First-principles data

1. α-cristobalite SiO2(101) with 4.9 single silanols per nm², band of the O-C stretch of CH2 bonded to C and O (mixed with the C-C stretch of CH3 bonded to C; one mode per cell) at the reacting site after the step O-H* + SiMe3(OEt) → O-SiMe2(OEt)* + CH4, 1.6 nm² cell: r2SCAN+rVV10 (remark: such values missed their lab check in r2SCAN+rVV10; the product may have lower forms) harmonic normal-mode frequency 1051 cm-1